Computed values

MgHgZnTe$_3$ (P3m1, trigonal) / DFT-PBEsol / ΔE$_f$: -0.30 eV per atom
ordered PbSn$_{0.5}$Ge$_{0.5}$ (P-4m2, tetragonal) / DFT (LDA) / electronic density of states near the Fermi level (within about 0.2 eV): 0.140 states/eV per atom
Ag$_3$Cu$_3$Bi$_2$ (Pmm2, orthorhombic), +1.5% equibiaxial strain in (001) / DFT-PBE / volume per atom: 19.2 Å^3/atom
Li$_3$Mn$_2$Ni$_5$O$_{12}$ (C2, monoclinic) / PBE+U / ΔE$_f$: -1.54 eV per atom